{"compound": "KLaZr2O6", "space_group": "I-42m", "system": "-3.6% equibiaxial strain in (001)", "method": "DFT (PBEsol)", "computed band gap [eV]": 3.9}
{"compound": "MgNi3O4", "space_group": "R-3m", "method": "DFT (PBE)", "largest spin moment on one atom [μB]": 1.355}
{"compound": "rock-salt cadmium sulphide", "method": "DFT-LDA", "energy relative to the zinc blende structure [meV/atom]": 28.72}
{"compound": "ordered In0.5Sc0.5N", "space_group": "Cm", "method": "DFT (PBEsol)", "bulk modulus [GPa]": 139}